{"formula": "Ca2Sn2AsP", "case": "(110) film, about 12 Å thick, with Sr for the outermost Ca", "xc": "DFT-LDA", "computed band gap [eV]": 0.00}
{"formula": "Fe2Si", "sg": "P-3m1", "case": "indium incorporated on the silicon sublattice, 1 in 12", "xc": "HSE", "density of states within about 0.4 eV of the Fermi level [states/eV per atom]": 0.379, "spin polarisation near the Fermi level [%]": -45.72, "net spin moment of the cell [μB]": 58.48, "largest spin moment on one atom [μB]": 3.047}